formula; symmetry; method; formation energy [eV/atom]
RhAsS; P2₁3, No. 198; r2SCAN+rVV10; -0.76